First-principles data

[PBE] CoRuMoNb (space group Pmmm, #47), +1.2% (001) biaxial strain: average volume per atom = 14.5 A^3/atom
[PBE+U] FeAgLa4O8 (space group Cmmm, #65): net magnetic moment μ = 0.00 μ_B/atom
[LDA] Ti3CN2 (space group P-3m1, #164) (remark: doubtful: it includes the strain energy of another functional's geometry): formation energy = -1.82 eV/atom
[PBEsol] low quartz (silica), under biaxial strain of +2% in the (0001) plane, other dimensions fixed: energy relative to the unstrained structure = 1.615 meV/atom, ⟨σ_∥⟩ (tension positive) = 1.355 GPa